First-principles data

K3VO4 [P21/m] | DFT (r2SCAN) | theoretical density 2.67 g cm⁻³ | decomposition energy ΔE_d (compound minus competing phases) 6 meV atom⁻¹ | cohesive energy of the solid 4.69 eV per atom
Ti3KCl6 [No. 162] | r2SCAN+rVV10 | theoretical density 2.69 g cm⁻³ | decomposition energy ΔE_d (compound minus competing phases) 100 meV atom⁻¹ | cohesive energy of the solid 4.13 eV per atom
TcAg2Br6 [No. 225] | DFT (r2SCAN) | theoretical density 5.23 g cm⁻³ | decomposition energy ΔE_d (compound minus competing phases) 210 meV atom⁻¹ | cohesive energy of the solid 2.54 eV per atom
Cr2BPS6 [No. 11] | DFT (PBE) | theoretical density 2.72 g cm⁻³ | decomposition energy ΔE_d (compound minus competing phases) -50 meV atom⁻¹ | cohesive energy of the solid 4.23 eV per atom
Sr4Mn2O7 [C2/m] | r2SCAN+U | theoretical density 5.21 g cm⁻³
Os2Ru4Nd3P6 [No. 139] | DFT (r2SCAN) | theoretical density 9.37 g cm⁻³ | decomposition energy ΔE_d (compound minus competing phases) 57 meV atom⁻¹ | total DOS at the Fermi energy 0.47 per eV per atom
BaTe2O6 [No. 63] | r2SCAN+rVV10 | theoretical density 6.23 g cm⁻³ | cohesive energy of the solid 4.46 eV per atom
N2H3I3 [No. 11] | r2SCAN+D4 | theoretical density 4.12 g cm⁻³ | decomposition energy ΔE_d (compound minus competing phases) 401 meV atom⁻¹; vs observed: N2H3I3 (Pnma): density = 3.5 g/cm³ (single crystal)